[PBE] monoclinic CuAgO₂(010) slab (C2/m), 5.7-Å-thick slab: density of states within about 0.2 eV of the Fermi energy = 0.666 states/eV per atom
[r2SCAN+rVV10] hexagonal PtRu(112̄0) slab (P6̄m2), 5.5-Å-thick slab: density of states within about 0.2 eV of the Fermi energy = 1.602 states/eV per atom